{"formula": "OH-terminated α-cristobalite SiO2(101) bearing 4.9 single Si–OH groups per square nanometer", "case": "N atom (in C4H12NO3Si; bonded to 2 C and Si; accepting an H bond from O) of the adsorbed product of the step O-SiH2(NEt2)* + O3 → O-SiH(NEt2)(OOOH)* (earlier: SiH2(NEt2)2 binds at O-H and loses NEt2 as HNEt2), coverage 0.61 per nm²", "xc": "HSE06 ΔSCF on r2SCAN+rVV10 geometries", "remark": "its lab check passed, but had no case like this; the product may have lower forms", "N 1s binding energy (referenced to the vacuum level of the adsorbate-free surface, calibrated to one measured line) [eV]": 404.45}
{"formula": "bare Ru(0001)", "case": "N atom (bonded to 2 C and Zr) of intact adsorbed Zr(NEtMe)4, coverage 0.63 per nm²", "xc": "PBEsol ΔSCF on r2SCAN+rVV10 geometries", "remark": "its lab check passed, but had no case like this; the hole is probably overscreened in this small cell; a charge-transfer final state, so the main line may lie higher", "N 1s core-level binding energy relative to E_F (calibrated against one experimental peak) [eV]": 397.90}
{"formula": "hydroxylated (-111) face of monoclinic-phase ZrO2 bearing 4.5 bridging OH groups per square nanometer", "case": "N atom (in C4H13HfN2O; bonded to 2 C and Hf, and to Zr of the surface) of the adsorbed product of the step O-Hf(NMe2)3* + H2O → O-Hf(NMe2)2(OH)* + HNMe2 (earlier: Hf(NMe2)4 binds at O-H and loses NMe2 as HNMe2), coverage 0.75 per nm²", "xc": "r2SCAN ΔSCF on r2SCAN+rVV10 geometries", "remark": "its lab check passed, but had no case like this; the product may have lower forms", "N 1s binding energy (referenced to the vacuum level of the adsorbate-free surface, calibrated to one measured line) [eV]": 402.65}
{"formula": "uncovered (110) face of tungsten", "case": "N atom (bonded to 2 C and Si, and to W of the surface; one of 3 alike) of intact adsorbed SiH(NMe2)3, coverage 0.88 per nm²", "xc": "RPBE ΔSCF on r2SCAN+rVV10 geometries", "remark": "its lab check passed, but had no case like this; at best metastable, as a reacted form is lower", "N 1s core-level binding energy relative to E_F (calibrated against one experimental peak) [eV]": 399.29}
{"formula": "clean (-111)-oriented monoclinic HfO2 surface", "case": "N atom (bonded to 2 C and Sn, and to Hf of the surface; one of 2 alike) of intact adsorbed Sn(NMe2)4, coverage 0.76 per nm²", "xc": "r2SCAN ΔSCF on r2SCAN+rVV10 geometries", "remark": "its lab check passed, but had no case like this", "N 1s binding energy (referenced to the vacuum level of the adsorbate-free surface, calibrated to one measured line) [eV]": 403.16}
{"formula": "clean (100) facet of the cubic polymorph of TaN (distorted structure)", "case": "N atom (in C6H18N3Sn; bonded to 2 C and Sn, and to Ta of the surface; one of 2 alike) of reacted Sn(NMe2)4 (split into C6H18N3Sn (on Ta) and C2H6N (on Ta)), coverage 0.65 per nm²", "xc": "r2SCAN ΔSCF on r2SCAN+rVV10 geometries", "remark": "its lab check passed, but had no case like this; the thin slab distorts; the surface is metastable, as it has a lower form; the slab is probably too thin, so it may be 0.4 eV off; other products may be lower", "N 1s core-level binding energy relative to E_F (calibrated against one experimental peak) [eV]": 399.21, "XPS chemical shift of N 1s from the substrate component [eV]": 0.79, "ΔBE_initial(N 1s) vs. substrate peak [eV]": -0.31, "final-state (screening) contribution to the N 1s binding energy shift from the substrate line [eV]": 1.10}
{"formula": "clean Ge(100)-p(2×2) with buckled dimers", "case": "N atom (bonded to H, N and C) of intact adsorbed benzotriazole, coverage 0.78 per nm²", "xc": "HSE06 ΔSCF on r2SCAN+rVV10 geometries", "remark": "its lab check passed, but had no case like this; less sure, as electrons probably drifted into a level that the hole pulls down", "N 1s binding energy (referenced to the vacuum level of the adsorbate-free surface, calibrated to one measured line) [eV]": 406.47}
{"formula": "clean AlN(10-10)", "case": "N atom (in C8H24N4Ta; bonded to 2 C and Ta, and to Al of the surface; one of 2 alike) of reacted Ta(NMe2)5 (split into C8H24N4Ta (on Al and N) and C2H6N (on Al)), coverage 0.59 per nm²", "xc": "r2SCAN ΔSCF on r2SCAN+rVV10 geometries", "remark": "its lab check passed, but had no case like this; other products may be lower", "N 1s binding energy (referenced to the vacuum level of the adsorbate-free surface, calibrated to one measured line) [eV]": 404.18, "XPS chemical shift of N 1s from the substrate component [eV]": 3.07, "ΔBE_initial(N 1s) vs. substrate peak [eV]": 2.67, "final-state (screening) contribution to the N 1s binding energy shift from the substrate line [eV]": 0.40}
{"formula": "bare β-Si3N4(10-10)", "case": "surface N atom (bonded to 3 Si; 2.0 Å below the adsorbate-free surface's top heavy atom) beside reacted GaMe3 (split into CH3Ga (on N) and 2 × CH3 (on Si)), coverage 0.76 per nm²", "xc": "HSE06 ΔSCF on r2SCAN+rVV10 geometries", "remark": "its lab check passed, but had no case like this; other products may be lower", "N 1s binding energy (referenced to the vacuum level of the adsorbate-free surface, calibrated to one measured line) [eV]": 403.46, "XPS chemical shift of N 1s from the substrate component [eV]": -0.13}
{"formula": "hydroxylated α-Al2O3(0001), with 15.3 bridging OH per nm²", "case": "N atom (in a molecule with no bond to the surface; bonded to H, C and Si; accepting an H bond from O) of intact adsorbed SiH2(NHtBu)2, coverage 0.73 per nm²", "xc": "PBEsol ΔSCF on r2SCAN+rVV10 geometries", "remark": "its lab check passed, but had no case like this", "N 1s binding energy (referenced to the vacuum level of the adsorbate-free surface, calibrated to one measured line) [eV]": 402.97}
{"formula": "metal-insulator-metal stack (amorphous HfO2, TaN(001) electrodes, O excess of 4.8 atoms/nm²)", "case": "N atom (bonded to 4 Ta at 2.02 to 2.15 Å; 2.7 Å from the defect's centre; 0.4 Å into the electrode from the electrode's outer plane) at interstitial N (1.6 Å into the amorphous HfO2 from the electrode's outer plane) in a stack", "xc": "LAK ΔSCF on r2SCAN geometries", "remark": "atoms' shifts narrowly missed their lab check; one small model of the interface; the stack has a lower, rebuilt form; includes a wider rearrangement of the stack", "Fermi-level-referenced N 1s binding energy (calibrated with one measured line) [eV]": 396.38, "N 1s core-electron binding energy (CEBE) minus its mean inside the electrode without the defect [eV]": -1.59}
{"formula": "hydroxylated wurtzite ZnO(10-10), with 3.0 terminal OH, 3.0 bridging OH and 3.0 H2O per nm²", "case": "N atom (in C4H13N2Si; bonded to 2 C and Si; accepting an H bond from O) of the adsorbed product of the step O-H* + SiH(NMe2)3 → O-SiH(NMe2)2* + HNMe2, coverage 0.75 per nm²", "xc": "PBEsol ΔSCF on r2SCAN+rVV10 geometries", "remark": "its lab check passed, but had no case like this; the product may have lower forms", "N 1s binding energy (referenced to the vacuum level of the adsorbate-free surface, calibrated to one measured line) [eV]": 403.68}
{"formula": "bare anatase-phase TiO2 (101) substrate", "case": "N atom (bonded to 2 C and Si, and to Ti of the surface) of intact adsorbed SiMe3(NMe2), coverage 0.86 per nm²", "xc": "PBEsol ΔSCF on r2SCAN+rVV10 geometries", "remark": "its lab check passed, but had no case like this", "N 1s binding energy (referenced to the vacuum level of the adsorbate-free surface, calibrated to one measured line) [eV]": 404.38}
{"formula": "orthorhombic Hf0.5Zr0.5O2 between TiN(111) electrodes with 5.6 more O per nm²", "case": "N atom (bonded to 5 Ti at 2.05 to 2.16 Å and 1 La at 2.42 Å; bonded to the added La; 1.1 Å into the electrode from the electrode's outer plane that the polarization points towards) at La on Ti's site (0.3 Å outside the electrode's outer plane that the polarization points towards) in a stack", "xc": "LAK ΔSCF on r2SCAN geometries", "remark": "atoms' shifts narrowly missed their lab check; one small model of the interface; the oxide has a head-to-head domain wall", "Fermi-level-referenced N 1s binding energy (calibrated with one measured line) [eV]": 397.03, "N 1s core-electron binding energy (CEBE) minus its mean inside the electrode without the defect [eV]": 0.13}
{"formula": "bare (010) β-Ga2O3", "case": "N atom (in C6H18HfN3; bonded to 2 C and Hf, and to Ga of the surface; one of 2 alike) of the adsorbed product of the step Hf(NMe2)4 → Hf(NMe2)3* + NMe2*, coverage 0.73 per nm²", "xc": "PBEsol ΔSCF on r2SCAN+rVV10 geometries", "remark": "its lab check passed, but had no case like this; the surface is metastable, as it has a lower form; the product may have lower forms", "N 1s binding energy (referenced to the vacuum level of the adsorbate-free surface, calibrated to one measured line) [eV]": 404.80}
{"formula": "orthorhombic Hf0.5Zr0.5O2 between W(001) electrodes with 6.0 more O per nm²", "case": "added N atom (bonded to 4 W at 1.90 to 2.17 Å; in the electrode's outer plane that the polarization points towards) at interstitial N (in the electrode's outer plane that the polarization points towards) in a stack", "xc": "PBEsol ΔSCF on r2SCAN geometries", "remark": "atoms' shifts narrowly missed their lab check; one small model of the interface; the stack has a lower, rebuilt form; atoms move off their sites; the oxide's binding energies are probably too high", "Fermi-level-referenced N 1s binding energy (calibrated with one measured line) [eV]": 397.80}